Simulation summary

According to DFT (LDA), a neutral Te vacancy (site 3 of 8) in HfZr₂PtTe₈ (P3m1, No. 156) (36-atom simulation cell) has a near-Fermi-level density of states (DOS, window half-width ≈ 0.4 eV) of 0.429 states/eV per atom.